{"compound": "InTaO₄ (indium tantalate)", "space_group": "Cmmm, orthorhombic", "system": "(100) in-plane biaxial strain of +2%", "method": "PBE", "E_strained − E_unstrained [meV/atom]": 11.37, "average of the two in-plane principal stresses (tension taken as positive) [GPa]": 7.144}
{"compound": "SbSBr (antimony sulfobromide)", "space_group": "Pnma, orthorhombic", "system": "(001) in-plane biaxial strain of +0.75%", "method": "PBE+D3(BJ)", "E_strained − E_unstrained [meV/atom]": 0.358, "average of the two in-plane principal stresses (tension taken as positive) [GPa]": 0.332}